First-principles data

DFT (PBEsol) run on tetragonal Ba2FePbS6 (P4/mmm, No. 123) finished: volume = 24.1 Å³ per atom